{"compound": "β-Si3N4", "space_group": "P63/m", "system": "V on Si's site, charge +1", "method": "DFT-PBEsol", "distance from V to N (the 2 nearest N) [Å]": 1.80, "stretching force constant between V and N (the 2 nearest N) [eV/Å²]": 20.2, "distance from V to N (the 3rd to 4th nearest N) [Å]": 1.81, "stretching force constant between V and N (the 3rd to 4th nearest N) [eV/Å²]": 18.6}